DFT results

1. Zn₆CuPtBa₂ in R-3m: DFT-r2SCAN ε_2^inter(0.5 eV) 66, ε_2^inter(0.75 eV) 63, ε_2^inter(1 eV) 32, ε_2^inter(1.25 eV) 34, ε_2^inter(1.5 eV) 25, ε_2^inter(2 eV) 14
2. Al₄PdRh₃ in P4/mmm: DFT-r2SCAN ε_2^inter(0.5 eV) 47, ε_2^inter(0.75 eV) 50, ε_2^inter(1 eV) 34, ε_2^inter(1.25 eV) 19, ε_2^inter(1.5 eV) 15, ε_2^inter(2 eV) 11
3. Sn₂Ni₂Ba₂N in C2/m: DFT-r2SCAN ε_2^inter(0.5 eV) 51, ε_2^inter(0.75 eV) 36, ε_2^inter(1 eV) 22, ε_2^inter(1.25 eV) 16, ε_2^inter(1.5 eV) 11, ε_2^inter(2 eV) 9.4
4. Ag₂Mg₂Sr in I4/mmm: DFT-r2SCAN ε_2^inter(3 eV) 3.5, ε_2^inter(5 eV) 2.6
5. Al₅Zn₂Ca in Immm: DFT-r2SCAN ε_2^inter(0.5 eV) 71, ε_2^inter(0.75 eV) 81, ε_2^inter(1 eV) 51, ε_2^inter(1.25 eV) 49, ε_2^inter(1.5 eV) 40, ε_2^inter(2 eV) 45
6. ScZrN2 in R-3m: DFT-r2SCAN ε_2^inter(0.5 eV) 0.39, ε_2^inter(0.75 eV) 1.4, ε_2^inter(1 eV) 2.3, ε_2^inter(1.25 eV) 1.6, ε_2^inter(1.5 eV) 1.1, ε_2^inter(2 eV) 0.47
7. Ca3InO in Pm-3m: DFT-r2SCAN ε_2^inter(3 eV) 10, ε_2^inter(5 eV) 3.8
8. Sr3Cu2Ag4 in C2/m: DFT-r2SCAN ε_2^inter(0.5 eV) 43, ε_2^inter(0.75 eV) 18, ε_2^inter(1 eV) 8.1, ε_2^inter(1.25 eV) 13, ε_2^inter(1.5 eV) 17, ε_2^inter(2 eV) 12